{"compound": "HfZn8", "space_group": "I4/mmm", "system": "(110) surface, 11.7 Å film", "method": "SCAN+rVV10", "density of states within about 0.2 eV of the Fermi energy [states/eV per atom]": 0.368}
{"compound": "Ta-Mo compound Ta5Mo", "space_group": "P4/mmm, #123", "system": "(1 1 0) surface plane, 4.6 Å thick film", "method": "DFT-PBEsol", "density of states within about 0.2 eV of the Fermi energy [states/eV per atom]": 1.425}
{"compound": "Sc4PdZnGa2", "space_group": "R-3m", "system": "(11-20) surface, 9.3 Å film", "method": "hybrid DFT (HSE06)", "density of states within about 0.2 eV of the Fermi energy [states/eV per atom]": 0.557}
{"compound": "La-Co-Zn compound LaCo2Zn5", "space_group": "Immm, #71", "system": "(0 1 0) surface plane, 3.6 Å thick film", "method": "hybrid DFT (HSE06)", "remark": "doubtful", "density of states within about 0.2 eV of the Fermi energy [states/eV per atom]": 0.515}
{"compound": "calcium tin phosphide (Ca4SnP)", "space_group": "P4/mmm, #123", "system": "(1 0 1) surface plane, 8.2 Å thick film", "method": "DFT (LDA)", "density of states within about 0.2 eV of the Fermi energy [states/eV per atom]": 0.403}
{"compound": "La2Fe2P2N", "space_group": "C2/m, #12", "system": "(1 1 0) surface plane, 6.9 Å thick film", "method": "r²SCAN+rVV10", "density of states within about 0.2 eV of the Fermi energy [states/eV per atom]": 0.632}
{"compound": "barium platinum silicide (BaPt4Si4)", "space_group": "I4/m, #87", "system": "(1 0 0) surface plane, 12.7 Å thick film", "method": "BLYP", "remark": "doubtful", "density of states within about 0.2 eV of the Fermi energy [states/eV per atom]": 0.348}
{"compound": "tungsten manganese silicide (WMn2Si)", "space_group": "Fm-3m, #225", "system": "(1 1 0) surface plane, 4.1 Å thick film", "method": "hybrid DFT (HSE06)", "density of states within about 0.2 eV of the Fermi energy [states/eV per atom]": 0.451, "degree of spin polarisation around EF [%]": 23.71, "largest single-site spin moment (m_max) [μB]": 3.440}
{"compound": "Co-Ni-Al compound Co4NiAl5", "space_group": "P4/mmm, #123", "system": "(1 1 0) surface plane, 8.0 Å thick film", "method": "SG4", "density of states within about 0.2 eV of the Fermi energy [states/eV per atom]": 0.644}
{"compound": "Fe-Pt-Zn compound FePt5Zn4", "space_group": "P4/mmm, #123", "method": "DFT-PBEsol", "density of states within about 0.2 eV of the Fermi energy [states/eV per atom]": 0.371, "degree of spin polarisation around EF [%]": -32.12, "GH [GPa]": 77.82, "aggregate Young's modulus Y (VRH) [GPa]": 207.6, "C11 [GPa]": 345.2, "C12 [GPa]": 111.8}
{"compound": "magnesium gold arsenide (Mg4Au3As)", "space_group": "R-3m, #166", "system": "(10-10) surface plane, 4.0 Å thick film", "method": "DFT (r2SCAN)", "density of states within about 0.2 eV of the Fermi energy [states/eV per atom]": 0.255}
{"compound": "Nb-In compound Nb2In5", "space_group": "P4/mbm, #127", "system": "(1 0 0) surface plane, 5.0 Å thick film", "method": "hybrid DFT (HSE06)", "density of states within about 0.2 eV of the Fermi energy [states/eV per atom]": 0.540}